With HSE06, we obtain for Na2RuO3 [C2/c] a calculated least direct gap of 2.14 eV.
Calculations on Al4Ga2La3 [C2/m, No. 12] with r2SCAN yield a reflectance (450 nm) of 49 %, a reflectance (550 nm) of 46 %, a reflectance (633 nm) of 47 % and a reflectance (650 nm) of 47 %.
Calculations on CeRbF4 [Pnma, No. 62] with HSE06 yield a sizes of the largest moments within atomic spheres (Ce) of 0.94 μB.
With r2SCAN, we obtain for VRh2Pt4 [C2/m] (remark: metallic, and in good metals electrons carry most of the heat) a bulk over shear modulus of 2.25, a longitudinal sound speed of 4.91 km/s, a transverse sound speed of 2.59 km/s, a mean sound speed of 2.90 km/s, a Debye temperature of 354 K and a minimum lattice thermal conductivity of 0.95 W/(m K).
With r2SCAN+rVV10, we obtain for N8H22P6O18 [P-1, No. 2] a formation energy of -1.2 eV per atom.
Calculations on RhLiRb2F6 [R-3m, No. 166] with r2SCAN yield a nearest neighbours (Rh–F) of 1.98 Å, a nearest neighbours (Li–F) of 1.99 Å and a nearest neighbours (Rb–F) of 2.86 Å.
With r2SCAN, we obtain for UKO3I [P21/m, No. 11] a calculated least direct gap with spin-orbit coupling of 1.04 eV.
Calculations on WLuO4 [I41/a, No. 88] with r2SCAN+U shifted to the HSE06 gap yield a calculated onset above band gap of 0.14 eV, an onset of direct absorption at 10 per μm of 4.64 eV, a direct absorption at 589 nm of 1.0 per μm and an efficiency of an ideal solar cell 0.5 μm thick by direct absorption of 14.9 %.
Calculations on Ta4PdCo2S12 [C2/m, No. 12] with r2SCAN+rVV10 yield a states at the Fermi level of 0.030 per eV per atom.
Calculations on BiPoCl [P3m1, No. 156] with r2SCAN+rVV10 yield a hole mass (in the ab plane) of 0.66 m_e and a hole mass (along c) of 0.53 m_e.
Calculations on CrMnY2O6 [P21/c, No. 14] with r2SCAN+U yield a Neel temperature of 90 K, a mean field temperature of 223 K, a Curie Weiss temperature of 122 K and a magnon bandwidth of 62 meV.
Calculations on Sn4GaPd3Ba2 [P-4m2, No. 115] with r2SCAN yield a reflectance (450 nm) of 40 %, a reflectance (550 nm) of 57 %, a reflectance (633 nm) of 66 % and a reflectance (650 nm) of 67 %.
With r2SCAN, we obtain for Hf2AuAl3 [R-3m] a net magnetic moment of 0.1 μB per atom.
With r2SCAN+rVV10, we obtain for Sn2La6ON [Fm-3m, No. 225] a shear modulus of 42.3 GPa, a Young's modulus of 107 GPa, a Poisson ratio of 0.27, a density of 7.05 g/cm³, a hydrostatic bulk modulus of 77.0 GPa and a universal anisotropy index of 0.10.
Calculations on LaScPd6 [P4/mmm] with r2SCAN yield an electrons per atom (filled shells, Pd 4d) of 9.3 and a band centre from the Fermi level (filled shells, Pd 4d) of -2.67 eV.
With r2SCAN, we obtain for RuTa5 [P4/mmm, No. 123] a width of hyperbolic range of 0.00 eV and a mean interband ε2 from 800 to 2500 nm of 40.